1. Ga2TeS, neutral Ga-on-S antisite in a sheet, 48-atom cell, from the pure elements: PBEsol (remark: doubtful) formation enthalpy 2.34 eV
2. TiPt₂SSe₅ (P3m1), Vac_Pt[0] center (next to 6 Se), vs. pure elements, 36 atoms/cell: HSE06+D3(BJ) (remark: doubtful: it includes the strain energy of another functional's geometry) formation enthalpy 4.05 eV
3. Nb₈V (I4/mmm), Va_Nb[0] center (8-fold site), supercell size: 27 atoms, chemical potential limit: V-rich: HSE06 (remark: doubtful: it includes the strain energy of another functional's geometry) formation enthalpy 2.83 eV
4. Nb₃Bi (Pm-3n), Vac_Bi[0] center, supercell size: 32 atoms, chemical potential limit: Bi-rich: PBEsol formation enthalpy 4.51 eV
5. Cs₂BaThS₄ (P2/m), Vac_Ba[0] center, vs. pure elements, 32 atoms/cell: PBEsol formation enthalpy 7.40 eV
6. BaPtAs2O8 (C2/m), neutral O vacancy (site 3 of 3), 36-atom cell, from the pure elements: SevenNet-l3i5+D3(BJ) (machine-learned potential) formation enthalpy 2.31 eV
7. La2Zn4Ga3Sn (P-4m2), neutral Zn interstitial, 30-atom cell, from the pure elements: PBEsol formation enthalpy 2.09 eV
8. CuInHfSe₄ (Imma), Vac_In[0] center, vs. pure elements, 28 atoms/cell: PET-OMAD-S+D3(BJ) (machine-learned potential) formation enthalpy 3.07 eV
9. Sn3Si5 (Pmm2), neutral F interstitial, 32-atom cell, Si-rich: mBEEF (remark: doubtful: it includes the strain energy of another functional's geometry) formation enthalpy -2.06 eV
10. CrRu₅ (Cm), Vac_Ru[0] center (site 2 of 5), supercell size: 36 atoms, chemical potential limit: Cr-rich: r2SCAN formation enthalpy 2.75 eV
11. CrPt₄PdP (P4/mmm), Vac_Pd[0] center, vs. pure elements, 28 atoms/cell: r2SCAN formation enthalpy 1.43 eV
12. MgPd₃Au₁₂ (P4/mmm), Vac_Pd[0] center (site 1 of 2), vs. pure elements, 32 atoms/cell: r2SCAN formation enthalpy 0.78 eV
13. CaNiCuSi₂ (I-4m2), Vac_Ca[0] center, vs. pure elements, 25 atoms/cell: r2SCAN formation enthalpy 3.79 eV
14. HfTiO4 (Pnc2), neutral Hf-on-Ti antisite, 24-atom cell, from the pure elements: SCAN (remark: doubtful: it includes the strain energy of another functional's geometry) formation enthalpy -1.47 eV
15. Cs₃YF₆ (P-1), Krᵢ[0] center, vs. pure elements, 30 atoms/cell: r2SCAN formation enthalpy 1.21 eV
16. Ba₂Pd₆SiAs (R-3m), Vac_Ba[0] center, vs. pure elements, 30 atoms/cell: SCAN+rVV10 (remark: doubtful: it includes the strain energy of another functional's geometry) formation enthalpy 3.92 eV